Simulation summary

the reaction HCOOH* → HCO* + OH* on Ru(10-15) precovered with 2.4 Me-amd per nm² (1.69 nm² cell, Me-amd: N,N'-dimethylacetamidinate) was studied in harmonic transition-state theory on rev-vdW-DF2 (remark: this method missed its lab check on clean surfaces' barriers; any barrier to entering the layer is left out), where its log10 of the reaction probability per collision from the gas (300 °C, if the layer doesn't block it) equals -0.1.

Within harmonic transition-state theory on optB88-vdW//rev-vdW-DF2, HCOOH(ads) → HCOO(ads) + H(ads) on Rh(211) with 1.7 nm⁻² of preadsorbed hexafluoroacetylacetonate (1.78 nm² cell, hfac: hexafluoroacetylacetonate) (remark: the same calculation in rev-vdW-DF2 missed its lab check on clean surfaces' barriers; the layer has a lower arrangement that the search missed; the search may have missed a lower arrangement of the layer; any barrier to entering the layer is left out) is found to have a log10 of the reaction probability per collision from the gas (300 °C, if the layer doesn't block it) of 0.0.

the reaction N2H4* → NH2NH* + H* on Mo(321) precovered with 1.2 PhEt per nm² (1.67 nm² cell, PhEt: ethylbenzene) was studied in harmonic transition-state theory on optB88-vdW//rev-vdW-DF2 (remark: the same calculation in rev-vdW-DF2 missed its lab check on clean surfaces' barriers; any barrier to entering the layer is left out), where its log10 of the reaction probability per collision from the gas (300 °C, if the layer doesn't block it) equals 0.0.